First-principles data

crystal, space group, theory, first-neighbor distance r(Cu–O) [Å], first-neighbor distance r(Zn–O) [Å], first-neighbor distance r(Pd–O) [Å]
CuZnPdO4, Imma, r2SCAN meta-GGA, 1.96, 1.97, 2.01